First-principles data

kyanite (Al₂O₅Si), neutral V_{Si} defect (site 1 of 2), cell size N_atoms = 32 by DFT-r2SCAN => average outward relaxation of the first-neighbor shell around the defect 0.146 angstrom, displacement d_max of the most displaced host atom 0.238 angstrom
molybdenum mononitride (MoN) [No. 194], (10-10) surface plane, 9.8 Å thick film by DFT-PBEsol => specific surface energy 2.26 J/m²
C₄Si₃Sn [No. 156], (11-20) surface plane, 8.1 Å thick film by DFT-PBE => specific surface energy 1.98 J/m²
Ge₂Si₂VW [No. 38], neutral Ge_{V} defect, cell size N_atoms = 36 by DFT-r2SCAN => D(E) averaged from about 0.4 eV below to about 0.4 eV above E_F 0.288 states/eV per atom
Ba₂K₃NaO₈Sn₂ [No. 1] by MACE-MPA-0 (machine-learned potential) => isotropic shear modulus μ (Hill approximation) 27.27 GPa, Young's modulus (Voigt–Reuss–Hill average) 68.03 GPa, highest Γ-point phonon frequency of the simulation cell 482.9 cm-1, energy of mixing ΔE_mix (reference states: K₂BaSnO₄ and Na₂BaSnO₄, both in space group C2/m) 8.037 meV/atom
HgPbSeSn₂Te₃ [No. 38] by DFT-PBEsol => theoretical density 7.590 g cm⁻³, average nearest-neighbour interatomic distance 2.882 angstrom, cell parameter a 4.470 angstrom, b 11.96 angstrom, lattice parameter c 9.061 angstrom, mean separation ⟨d⟩ between lead and its 2 closest neighbors 2.917 angstrom
W3Zr2Si4 [C2/m] by DFT-PBEsol => E_form -0.11 eV/atom
C₆HfNb₃Ti₂ [No. 12], (100) surface plane, 6.6 Å thick film by AM05 (remark: doubtful: it includes the strain energy of another functional's geometry) => specific surface energy 1.81 J/m²
GeSeTh [No. 139], Cl_{Se} defect, x_Cl = 25% by SCAN => D(E) averaged from about 0.4 eV below to about 0.4 eV above E_F 0.261 states/eV per atom
CHf₂N₂Zr [No. 107] by DFT-PBEsol => mean atomic volume 11.8 A^3/atom
CdO [Fm-3m], Al substituting for Cd, 1 in 16 by DFT-r2SCAN => cell parameter a 4.698 angstrom, average distance from the dopant site to its 6 nearest neighbors 2.001 angstrom, lattice volume change on a per-atom basis -1.651 %
hcp magnesium by rSCAN => D(E) averaged from about 0.4 eV below to about 0.4 eV above E_F 0.364 states/eV per atom
AgAl₃ [No. 65], neutral Al_{Ag} defect, 32-atom supercell, Ag-rich conditions by DFT-PBE (remark: doubtful: it includes the strain energy of another functional's geometry) => energy of formation 0.02 eV
NiPdSi₂ [No. 31], (100) surface plane, 5.1 Å thick film by DFT-PBEsol => WF 4.57 eV
Mg₂N₄SiSn [No. 82], neutral V_{Mg} defect (site 2 of 2), cell size N_atoms = 32 by DFT-PBE => net spin magnetisation per cell 2 μ_B, maximum atom-resolved spin moment 0.312 μ_B
HfO₆SnSr₂ [No. 87], (100) surface plane, 8.7 Å thick film by DFT-PBEsol (remark: doubtful: it includes the strain energy of another functional's geometry) => specific surface energy 1.35 J/m²
TaGe2, (0001) film, about 11 Å thick, with Al for the outermost Ge by DFT-PBE => WF 4.37 eV
C₂Na₂Pt [No. 164], (11-20) surface plane, 9.1 Å thick film by HSE06@PBE => E_vac − E_CBM 3.24 eV
GeO₄Sn [No. 31], (010) surface plane, 9.3 Å thick film by DFT-r2SCAN => E_vac − E_CBM 6.58 eV
Al₆As₂PSb₃ [No. 157], neutral P_{Al} defect (next to 1 As and 3 Sb), pure-element reservoirs, 36-atom supercell by DFT-PBEsol (remark: doubtful) => energy of formation 1.68 eV
O₂Rb₂Sn [No. 19], (100) surface plane, 11.8 Å thick film by PET-OMat-S (machine-learned potential) => specific surface energy 0.07 J/m²
Ag₂La [No. 74] by DFT-r2SCAN => D(E) averaged from about 0.4 eV below to about 0.4 eV above E_F 0.754 states/eV per atom
As₂BaZn₂ [No. 62], (010) surface plane, 6.3 Å thick film by revPBE+D3(BJ) => VBM depth below vacuum 3.91 eV
Cd₂SSe₃Zn₂ [No. 42] by Stillinger-Weber (force field) => speed of sound (shear waves, polycrystal) 2.478 km s⁻¹, Debye characteristic temperature from elastic data 283.6 K
CeO₈Zr₃ [No. 221] by DFT-PBEsol => theoretical density 6.591 g cm⁻³, average nearest-neighbour interatomic distance 2.217 angstrom, cell parameter a 5.149 angstrom, mean separation ⟨d⟩ between cerium and its 8 closest neighbors 2.287 angstrom, mean separation ⟨d⟩ between zirconium and its 8 closest neighbors 2.211 angstrom
3R-NbS2 [R3m], sheet, 3 layers by PBE+D3(BJ) => WF 6.08 eV
CGe₂Si₃ [No. 156], neutral Ge_{Si} defect (next to 1 C), pure-element reservoirs, 24-atom supercell by SevenNet-l3i5 (machine-learned potential) => energy of formation 0.40 eV
Ge₃Si₇ [No. 8], Al_{Si} defect (site 6 of 7), substituted fraction x = 1/21 by DFT (LDA) => ΔE_sub 0.77 eV
AuCuHf₄ [No. 12], (100) surface plane, 17.2 Å thick film by PET-OMAD-S (machine-learned potential) => specific surface energy 2.42 J/m²
GeSn [No. 216] by DFT (LDA) (remark: doubtful) => D(E) averaged from about 0.2 eV below to about 0.2 eV above E_F 0.076 states/eV per atom
wurtzite ZnO [P63mc], (10-10) surface, 11.4 Å film by PW91 => specific surface energy 1.07 J/m²
CdHgSeTe [No. 160] by MS2 (remark: doubtful: it includes the strain energy of another functional's geometry) => E_form -0.31 eV/atom